Crystal & System & Theory & Remark & Result \\
\hline
hexagonal boron nitride & boron-on-nitrogen antisite (B_N), N↑ − N↓ equivalent to 0 μB at q = 0 and 1 μB at q = -1 & HISS & this method missed its lab check & acceptor ionization energy (0/−) 3.91 eV; (0/−) defect level below the bottom of the conduction band 2.35 eV \\
baddeleyite-type hafnium oxide & pair made of scandium replacing hafnium and fluorine replacing oxygen (Sc_Hf–F_O), lowest-energy structure taken separately for each charge & DFT-HSE06 & not checked against measurements & acceptor ionization energy (0/−) 5.67 eV; linear pressure coefficient of ε(0/-1) − E_VBM 14 meV/GPa; pressure dependence of the (0/-1) level depth below EC, d(EC − ET)/dP -14 meV/GPa \\